Simulation summary

When Ta on Ge's site in diamond-cubic Ge in Fd-3m (charge +1, Ta relaxed off the site, like an interstitial beside a vacancy) is calculated with DFT (r2SCAN), the distance from Ta to Ge (the nearest Ge among the neighbors of Ta and of its starting site) is 2.54 Å, the stretching force constant between Ta and Ge (the nearest Ge among the neighbors of Ta and of its starting site) is 8.5 eV/Å², the distance from Ta to Ge (the 2nd to 3rd nearest Ge among the neighbors of Ta and of its starting site) is 2.60 Å, the stretching force constant between Ta and Ge (the 2nd to 3rd nearest Ge among the neighbors of Ta and of its starting site) is 5.9 eV/Å², the distance from Ta to Ge (the 4th nearest Ge among the neighbors of Ta and of its starting site) is 2.64 Å and the stretching force constant between Ta and Ge (the 4th nearest Ge among the neighbors of Ta and of its starting site) is 5.7 eV/Å².